Simulation summary

Q: What does optB86b-vdW give for ordered Na₀.₅Li₀.₅Se [P6₃/mmc, no. 194] (using the NaLiS₂ cell parameters)?
A: The harmonic mean of the directional hole effective masses is 0.579 m₀.

Q: What does DFT (PBE) give for Tm₂FeGe₃ [Pnma, no. 62]?
A: The atomic volume is 18.9 Å3/atom.